First-principles data

- Zn2PN3 (#36): r2SCAN modulus of rigidity 105 GPa, modulus of elasticity in tension 266 GPa
- Sr3Ni2Ga3 (#63): r2SCAN modulus of rigidity 19 GPa, modulus of elasticity in tension 50 GPa